{"compound": "SrMgGaGe2", "space_group": "I-4m2", "system": "(100) surface, 4.3 Å film", "method": "PET-MAD-S 1.6 (machine-learned potential)", "surface energy [J m⁻²]": 0.80}
{"compound": "CoNiCu2", "space_group": "R-3m", "system": "(11-20) surface, 4.9 Å film", "method": "r2SCAN", "remark": "doubtful: it includes the strain energy of another functional's geometry", "surface energy [J m⁻²]": 2.20}
{"compound": "W₂Ti", "space_group": "I4/mmm, tetragonal", "system": "(110) surface plane, 11.1 Å film", "method": "HSE12s", "remark": "doubtful: it includes the strain energy of another functional's geometry", "surface energy [J m⁻²]": 2.94}
{"compound": "InLiF₃", "space_group": "P-1, triclinic", "system": "(110) surface plane, 8.8 Å film", "method": "optB86b-vdW", "remark": "doubtful: it includes the strain energy of another functional's geometry", "surface energy [J m⁻²]": 0.77}